Computed values

bixbyite indium oxide, C–vacancy pair moving on the O sublattice, neutral / CCSD(T) embedded in RPA+ (remark: r2SCAN's barrier changed by -0.36 eV from the smaller supercell to the larger, so it may not be converged in the cell's size; this method missed its lab check) / diffusion barrier (at least along [1 1 1]): 2.03 eV
Ba4GeSiS8 (Pmc21), (100) surface plane, terminated by S over Ba2GeS2, from the bulk band edges / HSE06 hybrid DFT / valence band maximum below the vacuum level: 6.3 eV
lead titanate (P21/m), (011) surface plane, terminated by Pb over O, from the bulk band edges / HSE06 hybrid DFT / valence band maximum below the vacuum level: 6.2 eV [measured: PbTiO3 (P4mm): ionisation energy = 6.9 eV (valence band maximum relative to vacuum)]
NdOs2Si2 (I4/mmm), (001) surface, ending in Si over 2 Os and, on the other side, ending in Nd over Si / r2SCAN meta-GGA / mean specific surface energy: 1.63 J/m2 / directionally averaged mean tensile surface stress f: 0.3 N/m
ScSiTe3 (P-31m), Sb-on-Te substitution, in the growth that favours it most / r2SCAN+rVV10 with HSE06 band edges / energy of defect formation with the Fermi level at the gap centre: 1.51 eV
m-hafnium oxide, Li-N pair (Li_i–N_O) / r2SCAN meta-GGA (remark: N_O–Li_i(+5) may not be converged) / trap level Et − Ev (+5/+3): 0.48 eV
CuGa3As2Se2 (P-4m2), N-on-Se substitution / r2SCAN with HSE06 band edges / unpaired electron count at charge 0: 1 / unpaired electron count at charge -1: 0.00
C3H3F3NNaO3S (Pnma), (100) surface plane, terminated by HF over 2 F, from the bulk band edges / HSE06 hybrid DFT / valence band maximum below the vacuum level: 7.6 eV